a mean-field microkinetic model on rev-vdW-DF2 (worse than guessing on published processes) predicts that Ru(CO)5 + O3 + H2 thermal ALD of Ru on an Ru(0001) substrate, reactants dosed in the order listed (doses: 10 Pa for 2 s then 100 Pa for 10 s then 100 Pa for 10 s, with 5 s purges) (remark: this model missed its lab check; the model has no sink for the precursor's carbon, so any that stays limits growth; rests on which adsorbates are assumed to crowd each other; the precursor may go on decomposing, so the real window may end far lower; the film may be impure) has a bottom of the ALD process temperature window, scan of 50–400 °C of 50 °C.